DFT results

formula; system; method; remark; thermochemical threshold energy at 0 K [eV]
gas-phase dissociative electron attachment e⁻ + SiH2Ph → SiH2 + Ph⁻; -; CCSD(T)//ωB97X-D3(BJ); not checked against measurements; 2.13
gas-phase ion-pair formation e⁻ + SbH(NHMe)2 → SbH(NHMe)⁻ + NHMe⁺ (rearranged) + e⁻; -; B2GP-PLYP-D3(BJ)//ωB97X-D3(BJ); not checked against measurements; 7.37
gas-phase dissociative ionization e⁻ + Mo(PMe3)2 → Mo(PMe3)⁺ + PMe3 + 2 e⁻; -; B2GP-PLYP-D3(BJ)//ωB97X-D3(BJ); not checked against measurements; 6.04
gas-phase dissociative electron attachment e⁻ + PtHMe3 → PtMe3⁻ + H; -; r2SCAN-D4//ωB97X-D3(BJ); not checked against measurements; 0.54
gas-phase dissociative ionization e⁻ + Sn(OH)(dmamp) → Sn(OH)⁺ + dmamp + 2 e⁻; dmamp: 1-dimethylamino-2-methyl-2-propoxo; ωB97M-V//ωB97X-D3(BJ); not checked against measurements; 10.89
ion-pair dissociation of gaseous Ga(CF₃) into Ga⁺ and CF₃⁻ by electron impact; -; CCSD(T)//ωB97X-D3(BJ); not checked against measurements; 7.01
gas-phase dissociative electron attachment e⁻ + SnMe3(OH) → SnMe2(OH)⁻ + CH3; -; PBE0-D3(BJ)//ωB97X-D3(BJ); not checked against measurements; 1.07
the gas-phase dissociative electron attachment e⁻ + C6H5F → Ph⁻ + F; parent molecule: fluorobenzene; ωB97M-V//ωB97X-D3(BJ); not checked against measurements; 4.39
gas-phase dissociative ionization e⁻ + SnMe2(iPr) → SnMe2⁺ + iPr + 2 e⁻; -; r2SCAN-D4//ωB97X-D3(BJ); not checked against measurements; 8.80
gas-phase dissociative ionization e⁻ + Mo(iPrCp) → Mo + iPrCp⁺ (rearranged) + 2 e⁻; -; r2SCAN-D4//ωB97X-D3(BJ); not checked against measurements; 9.07
polar dissociation of an isolated RhBr₃ molecule to RhBr₂⁺ and Br⁻ by electron impact; -; PBE0-D3(BJ)//ωB97X-D3(BJ); "not checked against measurements; a ground state's spin is unsure"; 7.99
the gas-phase ion-pair formation e⁻ + GeCl3(SMe) → GeCl3⁻ + SMe⁺ + e⁻; -; ωB97M-V//ωB97X-D3(BJ); not checked against measurements; 8.34
BH(NCO) + H⁺ + 2e⁻ channel in the electron ionization of gas-phase BH₂(NCO); -; r2SCAN-D4//ωB97X-D3(BJ); not checked against measurements; 17.72
gas-phase dissociative electron attachment e⁻ + Sn(OMe)4 → Sn(OMe)3⁻ + OCH3; -; ωB97M-V//ωB97X-D3(BJ); not checked against measurements; -0.08
gas-phase dissociative ionization e⁻ + SiCl3(NEtMe) → SiCl2(NEtMe) + Cl⁺ + 2 e⁻; -; PBE0-D3(BJ)//ωB97X-D3(BJ); not checked against measurements; 17.59
gas-phase dissociative ionization e⁻ + InMe(NMe2) → InMe + NMe2⁺ + 2 e⁻; -; B2GP-PLYP-D3(BJ)//ωB97X-D3(BJ); "not checked against measurements; a ground state's spin is unsure; the ion is taken intact, though it has a lower isomer"; 9.87
gas-phase dissociative electron attachment e⁻ + SiCl3(dmae) → SiCl2(dmae)⁻ (as loosely held pieces) + Cl; dmae: 2-dimethylaminoethoxo; ωB97M-V//ωB97X-D3(BJ); not checked against measurements; 2.29
loss of H⁻ from SiH₂(NSi₂H₆) on gas-phase electron attachment to leave neutral SiH(NSi₂H₆); -; CCSD(T)//ωB97X-D3(BJ); not checked against measurements; 1.58
the gas-phase dissociative electron attachment e⁻ + POCl2 → PCl2⁻ + O; -; PBE0-D3(BJ)//ωB97X-D3(BJ); not checked against measurements; 3.29
dissociative electron ionisation of an isolated C₄H₂ molecule into CHCC⁺, neutral CH and 2 outgoing electrons; parent molecule: butadiyne; ωB97M-V//ωB97X-D3(BJ); -; 17.82
gas-phase dissociative electron attachment e⁻ + CF3COMe → CF3CO + CH3⁻; parent molecule: 1,1,1-trifluoroacetone; r2SCAN-D4//ωB97X-D3(BJ); not checked against measurements; 3.67
gas-phase dissociative ionization e⁻ + InMe3(OMe2) → InMe3 + Me2O⁺ + 2 e⁻; -; PBE0-D3(BJ)//ωB97X-D3(BJ); not checked against measurements; 10.06
gas-phase dissociative electron attachment e⁻ + Sn(acac) → Sn⁻ + acac; acac: acetylacetonato; B2GP-PLYP-D3(BJ)//ωB97X-D3(BJ); not checked against measurements; 2.60
gas-phase electron-impact dissociative ionization e + CH₂FBr → CH₂Br⁺ + F + 2e; -; ωB97M-V//ωB97X-D3(BJ); -; 13.26